DFT results

When a surface Ru atom (bonded to 6 Al and 4 Ru, and to N and O of the adsorbate; level with the adsorbate-free surface's top heavy atom) beside reacted NO (split into N (on Al and Ru) and O (on Al and Ru)) on clean RuAl(110) surface (adsorbate coverage of 1.00 per nm²) is calculated with r²SCAN+rVV10 (remark: other products may be lower), the min. Ru-Al bond distance is 2.57 angstrom, the largest bond length d(Ru–Al) is 2.70 angstrom, the minimum bond distance r_min(Ru–Ru) is 2.89 angstrom, the longest Ru-Ru bond distance is 3.00 angstrom, the Ru–N bond length to the adsorbate is 1.87 angstrom and the Ru–O bond length to the adsorbate is 2.47 angstrom.